Relaxed structures from a DFT study of C on As's site at the Al core of the 90° Shockley partial in AlAs (F-43m)

They can include metastable forms and reference structures, such as a clean host or a free molecule. Learned potentials proposed many of the starting structures, and made any amorphous part.

The defect in the dipole's cell (Al288As287C, net moment 1 μB), relaxed in r2SCAN:
576
Lattice="19.6482 -19.728 0.0167 22.0094 19.728 -0.0284 0 0 16.0645" pbc="T T T"
As 10.992 -10.262 0.023
As 17.985 -10.271 0.008
Al 20.311 -9.455 0.005
As 20.345 -6.991 0.008
As 27.231 -7.008 0.003
Al 22.666 -6.169 0.005
Al 29.539 -6.223 0.023
Al 8.61 -6.109 0.01
Al 15.721 -6.148 0.001
As 29.606 -3.752 0.02
As 22.795 -3.702 0.004
Al 3.83 -2.85 0.001
Al 18.212 -2.871 0.003
Al 25.116 -2.867 -0.005
As 3.493 -0.401 0.025
Al 7.925 0.468 0.033
As 35.483 2.835 0.009
As 21.186 2.873 -0.002
Al 23.517 3.714 -0.005
Al 16.658 3.754 -0.004
As 30.654 6.12 0.039
As 16.745 6.196 0.008
As 23.633 6.173 0
Al 19.043 6.999 0.002
Al 25.963 6.992 0.005
Al 32.993 6.976 0.005
As 12.154 9.423 -0.007
As 19.066 9.452 0.007
As 26.001 9.457 0
Al 14.455 10.213 0.031
Al 21.367 10.285 -0.004
Al 28.328 10.287 0.01
As 21.329 12.746 -0.009
As 28.302 12.754 -0.008
Al 16.722 13.48 -0.002
Al 23.638 13.575 -0.014
Al 18.888 16.829 -0.025
Al 30.638 3.637 0.101
As 14.432 12.662 0.076
Al 31.923 -3.023 0.232
Al 13.968 0.614 0.258
As 32.479 -0.612 0.745
Al 11.652 0.622 1.379
As 34.782 -0.616 1.749
As 12.26 -3.574 1.861
As 28.85 -0.474 1.944
Al 24.366 0.427 1.938
As 10.955 2.938 1.933
Al 6.502 3.753 1.922
As 17.007 -16.84 2.003
Al 19.331 -16.017 1.998
As 19.193 -13.561 2.009
As 26.073 -13.531 1.984
Al 14.489 -12.759 2.019
Al 21.508 -12.746 2.003
As 14.481 -10.276 2.014
As 21.463 -10.286 2.007
As 28.338 -10.274 2
Al 23.777 -9.477 1.999
Al 30.653 -9.526 2.013
Al 9.829 -9.391 2.032
Al 16.822 -9.449 2.018
As 30.645 -7.09 2.018
As 16.859 -6.978 2.023
As 23.797 -7.012 2.006
As 9.84 -6.895 2.018
Al 19.2 -6.163 2.018
Al 26.101 -6.192 2.008
Al 12.194 -6.059 1.953
As 5.037 -3.663 2.021
As 19.331 -3.698 2.023
As 26.198 -3.726 2.003
Al 35.153 -3.049 2.018
Al 21.673 -2.867 2.009
Al 28.503 -2.936 2.018
Al 7.361 -2.78 2.049
Al 14.704 -2.814 1.989
As 22.014 -0.413 1.99
Al 4.651 0.433 2.04
Al 17.54 0.41 2.037
Al 39.34 0.435 1.957
As 4.239 2.873 1.988
As 17.749 2.871 2.006
As 24.688 2.878 1.995
Al 34.208 3.59 2.022
Al 20.055 3.703 2.009
Al 27.056 3.683 2.004
Al 13.221 3.798 1.977
As 34.156 6.087 2.004
As 13.292 6.233 2.009
As 20.173 6.163 2.011
As 27.14 6.153 2.009
Al 8.716 7.014 1.959
Al 15.599 6.986 2.018
Al 22.482 7 2.009
Al 29.486 6.967 2.05
As 15.613 9.431 2.034
As 22.521 9.463 2.007
As 29.515 9.454 2.02
Al 17.908 10.252 2.016
Al 24.839 10.293 2.007
As 17.872 12.707 2.016
As 24.813 12.758 1.998
Al 20.161 13.55 2
Al 27.134 13.601 2.003
As 20.047 16.01 1.984
Al 22.336 16.856 1.977
As 22.015 19.312 1.961
Al 32.935 -6.311 2.125
As 15.265 -0.419 2.07
As 7.027 -0.331 2.156
As 31.77 2.785 2.156
As 32.894 -3.872 2.268
Al 31.081 0.413 2.478
As 11.792 -0.39 3.679
Al 11.197 -2.759 3.929
As 38.13 -0.419 3.91
Al 27.699 0.415 3.901
Al 35.75 0.42 3.884
As 20.46 -16.85 4.019
Al 22.764 -16.023 4.024
As 15.693 -13.564 4.021
As 22.641 -13.57 4.019
Al 24.942 -12.756 4.016
Al 18.025 -12.745 4.019
As 10.992 -10.267 4.034
As 17.991 -10.281 4.02
As 24.893 -10.303 4.018
Al 20.317 -9.464 4.019
Al 27.192 -9.499 4.013
Al 13.32 -9.398 4.014
As 27.187 -7.057 4.018
As 20.35 -7.001 4.02
As 13.338 -6.907 3.995
Al 29.502 -6.343 4.026
Al 22.67 -6.183 4.018
Al 15.7 -6.12 4.029
Al 8.684 -5.999 4.032
As 29.493 -3.921 4.01
As 36.29 -3.772 4.047
As 15.801 -3.652 4.041
As 22.791 -3.717 4.014
As 8.712 -3.483 4.034
Al 3.798 -2.867 4.02
Al 18.185 -2.852 4.028
Al 25.105 -2.883 4.008
As 3.449 -0.417 4
As 25.396 -0.424 3.98
Al 1.132 0.425 3.988
Al 14.085 0.394 4.046
Al 20.91 0.419 4.033
As 28.212 2.841 4.034
As 14.311 2.866 3.971
As 21.195 2.875 4.016
As 35.473 2.863 4.006
As 7.551 3.025 3.998
Al 16.61 3.686 4.012
Al 23.526 3.71 4.007
Al 37.824 3.702 3.983
Al 9.852 3.789 3.963
As 16.717 6.145 4.024
As 9.856 6.234 3.964
As 23.645 6.175 4.013
Al 12.152 7.015 4.013
Al 19.02 6.97 4.018
Al 25.975 7.003 4.015
Al 32.994 6.968 4.018
As 19.054 9.428 4.02
As 12.15 9.452 4.02
As 26.022 9.476 4.012
Al 14.464 10.205 4.05
Al 21.354 10.269 4.015
Al 28.353 10.325 4.02
As 21.318 12.73 4.009
As 28.361 12.812 4.005
Al 16.725 13.497 4.033
Al 23.623 13.561 4.003
As 23.502 16.02 3.989
Al 18.888 16.853 3.983
As 18.567 -0.408 4.089
As 30.65 6.114 4.081
As 14.451 12.642 4.092
Al 30.623 3.631 4.151
Al 31.704 -3.046 4.271
Al 8.045 0.63 4.254
As 31.188 -0.626 4.804
Al 10.358 0.611 5.375
As 28.875 -0.621 5.782
As 34.812 -0.48 5.923
Al 39.31 0.423 5.933
As 10.965 2.939 5.947
As 16.985 -16.849 6.028
Al 19.316 -16.026 6.04
As 19.182 -13.568 6.034
As 26.071 -13.534 6.045
Al 21.501 -12.754 6.037
Al 14.523 -12.72 6.029
As 21.454 -10.293 6.033
As 28.34 -10.279 6.022
As 14.497 -10.248 6.019
Al 23.768 -9.488 6.037
Al 30.648 -9.507 6.047
Al 9.829 -9.394 6.042
Al 16.835 -9.44 6.026
As 16.871 -6.977 6.023
As 23.782 -7.026 6.033
As 9.838 -6.899 6.039
Al 19.208 -6.163 6.026
Al 26.087 -6.221 6.029
Al 12.189 -6.057 6.023
As 26.159 -3.766 6.025
As 5.011 -3.694 6.021
As 19.339 -3.703 6.024
As 12.246 -3.57 6.024
Al 28.467 -3.043 6.008
Al 21.679 -2.872 6.023
Al 35.129 -2.946 6.037
Al 7.323 -2.794 6.027
As 22.027 -0.421 6.035
Al 4.477 0.422 6.049
Al 24.347 0.438 6.009
As 4.23 2.878 6.027
As 17.721 2.866 6.032
As 24.672 2.888 6.022
Al 13.25 3.727 5.989
Al 20.042 3.691 6.023
Al 27.027 3.706 6.02
Al 34.286 3.7 6.048
As 13.285 6.179 6.007
As 20.165 6.154 6.026
As 27.131 6.17 6.029
As 34.204 6.165 6.023
Al 8.72 7.002 5.99
Al 15.586 6.969 6.034
Al 22.478 6.988 6.021
As 22.517 9.451 6.022
As 29.511 9.468 6.035
Al 17.907 10.235 6.03
Al 24.834 10.279 6.019
As 17.879 12.687 6.029
As 24.802 12.742 6.01
Al 20.161 13.553 6.015
Al 27.121 13.578 6.007
As 20.043 16.017 5.996
Al 22.332 16.86 5.997
As 22.012 19.319 5.966
As 30.643 -7.067 6.055
Al 32.944 -6.303 6.112
Al 14.658 -2.789 6.068
As 6.748 -0.398 6.084
Al 17.359 0.419 6.082
Al 6.505 3.748 6.079
Al 29.474 6.989 6.065
As 15.608 9.417 6.055
As 32.912 -3.861 6.198
As 14.97 -0.342 6.202
As 31.95 2.837 6.173
Al 32.598 0.456 6.487
As 10.201 -0.406 7.666
Al 10.834 -2.775 7.936
Al 27.939 0.421 7.917
Al 35.966 0.398 7.885
As 15.689 -13.556 8.041
As 22.652 -13.569 8.049
Al 18.02 -12.735 8.042
As 17.984 -10.271 8.039
Al 20.31 -9.456 8.039
Al 27.21 -9.467 8.032
Al 13.328 -9.422 8.033
As 20.345 -6.991 8.039
As 27.231 -7.009 8.038
As 13.366 -6.946 8.012
Al 22.666 -6.169 8.036
Al 15.719 -6.146 8.034
As 36.28 -3.799 8.025
As 15.847 -3.688 8.032
As 22.795 -3.702 8.034
Al 3.819 -2.854 8.039
Al 18.208 -2.871 8.038
Al 25.116 -2.867 8.027
As 18.553 -0.425 8.044
As 25.556 -0.418 7.956
As 38.27 -0.434 7.971
Al 1.107 0.422 8.042
Al 7.92 0.445 8.044
Al 20.88 0.419 8.024
As 35.482 2.834 8.04
As 21.183 2.872 8.033
As 28.243 2.862 8.006
As 14.359 3.022 8.043
Al 23.515 3.713 8.029
Al 37.812 3.709 8.015
Al 9.861 3.757 7.965
Al 16.652 3.755 8.044
As 9.846 6.207 7.994
As 16.743 6.196 8.045
As 23.631 6.172 8.034
Al 12.147 6.977 8.014
Al 19.041 6.998 8.037
Al 25.962 6.991 8.038
Al 32.994 6.976 8.034
As 12.153 9.418 8.025
As 19.064 9.451 8.042
As 26 9.455 8.033
Al 21.364 10.282 8.03
Al 28.327 10.285 8.044
As 21.325 12.742 8.025
As 28.301 12.752 8.024
Al 16.72 13.479 8.031
Al 23.633 13.571 8.019
As 23.518 16.03 8.006
Al 18.887 16.828 8.008
As 20.487 -16.847 8.055
Al 22.807 -16.026 8.084
Al 24.96 -12.763 8.077
As 10.992 -10.262 8.052
As 24.913 -10.297 8.05
Al 29.539 -6.224 8.058
Al 8.608 -6.108 8.051
As 29.607 -3.753 8.053
As 8.512 -3.647 8.057
As 3.44 -0.41 8.09
As 7.606 2.899 8.113
Al 30.638 3.637 8.131
As 30.654 6.12 8.07
Al 14.453 10.211 8.063
As 14.431 12.66 8.109
Al 31.923 -3.023 8.264
Al 13.935 0.624 8.298
As 32.479 -0.613 8.776
Al 11.587 0.661 9.37
As 34.782 -0.619 9.781
As 12.251 -3.56 9.9
As 16.99 -16.843 10.042
Al 19.309 -16.016 10.047
As 19.185 -13.559 10.047
As 14.48 -10.276 10.045
As 21.458 -10.282 10.044
As 28.337 -10.284 10.034
Al 23.769 -9.462 10.044
Al 30.649 -9.536 10.047
Al 16.82 -9.449 10.049
As 23.794 -7.001 10.042
As 9.844 -6.903 10.05
Al 19.199 -6.164 10.049
Al 26.101 -6.19 10.041
Al 12.192 -6.05 9.99
As 26.198 -3.724 10.035
Al 21.672 -2.866 10.039
Al 14.695 -2.82 10.024
As 28.851 -0.474 9.976
As 22.016 -0.413 10.023
Al 24.367 0.427 9.97
Al 39.327 0.432 9.999
As 10.879 2.948 10.012
As 17.743 2.866 10.047
As 24.69 2.878 10.027
Al 20.051 3.7 10.045
Al 27.058 3.683 10.036
Al 13.159 3.792 10.03
As 34.154 6.086 10.034
As 13.278 6.224 10.042
As 20.171 6.16 10.045
As 27.141 6.153 10.042
Al 8.7 7.001 10.008
Al 22.481 6.999 10.043
As 22.523 9.463 10.04
Al 24.84 10.296 10.039
As 17.867 12.702 10.05
As 24.818 12.764 10.031
Al 20.157 13.545 10.034
Al 27.14 13.611 10.032
As 20.041 16.005 10.018
Al 22.329 16.851 10.012
As 21.996 19.304 10.013
As 26.097 -13.632 10.066
Al 14.486 -12.759 10.05
Al 21.502 -12.743 10.053
Al 9.831 -9.397 10.064
As 30.644 -7.098 10.052
As 16.859 -6.979 10.053
As 19.332 -3.7 10.054
As 5.046 -3.647 10.055
Al 35.152 -3.052 10.05
Al 28.504 -2.936 10.051
Al 7.369 -2.747 10.107
As 15.205 -0.416 10.125
Al 4.633 0.446 10.072
Al 17.498 0.407 10.083
As 4.34 2.893 10.075
Al 34.205 3.589 10.052
Al 15.587 6.978 10.052
Al 29.487 6.966 10.082
As 15.605 9.423 10.068
As 29.516 9.453 10.052
Al 17.901 10.246 10.05
Al 32.933 -6.315 10.158
As 7.034 -0.278 10.207
As 31.769 2.784 10.187
As 32.893 -3.876 10.3
Al 6.699 3.616 10.36
Al 31.082 0.413 10.509
As 11.634 -0.354 11.715
As 38.119 -0.425 11.948
Al 27.702 0.416 11.932
Al 35.742 0.418 11.918
Al 24.961 -12.755 12.042
As 24.891 -10.3 12.048
Al 27.19 -9.498 12.042
Al 13.32 -9.4 12.046
As 27.187 -7.056 12.05
As 13.34 -6.908 12.026
Al 22.665 -6.172 12.049
As 29.493 -3.922 12.042
As 22.79 -3.709 12.045
Al 25.106 -2.881 12.04
Al 11.172 -2.762 11.968
As 3.457 -0.42 12.04
As 25.4 -0.423 12.011
Al 1.136 0.424 12.026
As 14.285 2.866 12.005
As 21.198 2.873 12.048
As 35.461 2.861 12.04
C 7.613 3.037 12.036
Al 9.495 3.682 11.981
Al 16.594 3.681 12.045
Al 23.529 3.71 12.038
Al 37.808 3.702 12.016
As 9.814 6.15 11.991
As 23.646 6.175 12.045
Al 12.107 6.965 12.041
Al 25.975 7.004 12.047
Al 32.995 6.964 12.05
As 26.022 9.477 12.044
Al 21.353 10.267 12.048
As 21.319 12.728 12.041
As 28.359 12.812 12.036
Al 23.625 13.562 12.035
As 23.505 16.018 12.022
Al 18.882 16.847 12.016
As 20.456 -16.853 12.051
Al 22.765 -16.039 12.053
As 15.685 -13.565 12.053
As 22.65 -13.575 12.051
Al 18.016 -12.742 12.053
As 10.994 -10.272 12.066
As 17.986 -10.279 12.052
Al 20.311 -9.46 12.051
As 20.348 -6.998 12.051
Al 29.502 -6.345 12.058
Al 15.703 -6.125 12.061
Al 8.684 -6.019 12.061
As 36.284 -3.78 12.081
As 15.803 -3.658 12.071
As 8.716 -3.506 12.058
Al 3.799 -2.863 12.051
Al 18.186 -2.857 12.059
As 18.561 -0.413 12.115
Al 13.993 0.407 12.086
Al 20.907 0.418 12.062
As 28.213 2.841 12.066
As 16.709 6.14 12.056
As 30.65 6.113 12.114
Al 19.014 6.966 12.051
As 12.13 9.414 12.052
As 19.051 9.424 12.052
Al 14.444 10.185 12.081
Al 28.353 10.324 12.052
As 14.442 12.626 12.125
Al 16.716 13.487 12.066
Al 7.839 1.079 12.17
Al 30.623 3.63 12.183
Al 31.704 -3.047 12.303
As 31.189 -0.626 12.836
Al 10.437 0.684 13.557
Al 6.697 3.642 13.702
As 28.876 -0.62 13.813
As 10.884 3.033 13.932
As 26.096 -13.616 14.023
As 28.339 -10.281 14.05
As 5.038 -3.663 14.049
As 12.248 -3.571 14.049
Al 28.467 -3.042 14.039
Al 7.355 -2.76 14.021
As 34.809 -0.482 13.958
As 6.881 -0.312 14.025
Al 4.54 0.45 14.046
Al 24.35 0.439 14.038
Al 39.31 0.422 13.965
As 4.338 2.902 14
Al 13.217 3.739 14.005
As 13.274 6.184 14.038
Al 8.707 7.001 13.993
As 24.814 12.755 14.042
Al 20.16 13.552 14.046
Al 27.136 13.598 14.04
As 20.043 16.015 14.027
Al 22.333 16.859 14.027
As 22.013 19.316 13.998
As 16.972 -16.851 14.055
Al 19.299 -16.026 14.058
As 19.177 -13.567 14.062
Al 21.497 -12.752 14.052
Al 14.521 -12.721 14.062
As 14.496 -10.25 14.051
As 21.45 -10.29 14.061
Al 23.761 -9.472 14.054
Al 30.645 -9.513 14.076
Al 9.832 -9.401 14.074
Al 16.833 -9.441 14.059
As 30.642 -7.071 14.086
As 16.873 -6.979 14.056
As 23.779 -7.014 14.06
As 9.842 -6.907 14.069
Al 32.942 -6.306 14.143
Al 19.209 -6.164 14.059
Al 26.086 -6.219 14.059
Al 12.191 -6.062 14.053
As 26.159 -3.764 14.057
As 19.342 -3.705 14.056
Al 21.68 -2.871 14.056
Al 35.127 -2.948 14.069
Al 14.662 -2.797 14.096
As 22.032 -0.421 14.061
Al 17.352 0.417 14.102
As 17.725 2.863 14.055
As 24.675 2.888 14.054
Al 20.046 3.691 14.051
Al 27.029 3.706 14.052
Al 34.282 3.7 14.083
As 20.167 6.154 14.057
As 27.132 6.17 14.061
As 34.201 6.164 14.057
Al 15.581 6.967 14.065
Al 22.48 6.991 14.052
Al 29.475 6.988 14.097
As 15.604 9.414 14.086
As 22.522 9.456 14.053
As 29.511 9.468 14.067
Al 17.903 10.233 14.06
Al 24.84 10.288 14.051
As 17.877 12.685 14.061
As 32.911 -3.863 14.23
As 14.953 -0.347 14.21
As 31.948 2.837 14.207
Al 32.596 0.456 14.521
As 10.2 -0.411 15.756
Al 27.939 0.421 15.949
Al 35.967 0.399 15.917
As 7.601 2.912 15.942
As 20.492 -16.848 16.048
Al 22.811 -16.027 16.026
Al 24.959 -12.759 16.019
As 24.913 -10.294 16.049
As 13.369 -6.951 16.041
Al 10.845 -2.798 15.968
As 25.556 -0.418 15.988
As 38.27 -0.434 16.002
Al 20.889 0.42 16.047
As 28.243 2.862 16.039
As 14.366 3.016 16.038
Al 37.813 3.709 16.048
Al 9.854 3.779 16.01
As 9.845 6.222 16.014
As 23.527 16.036 16.035
As 15.689 -13.556 16.073
As 22.654 -13.57 16.057
Al 18.02 -12.735 16.072
Al 27.211 -9.466 16.056
Al 13.33 -9.426 16.064
As 36.281 -3.798 16.057
As 15.851 -3.69 16.062
As 8.515 -3.646 16.063
As 18.566 -0.426 16.056
Al 1.14 0.423 16.051
Al 12.15 6.983 16.051
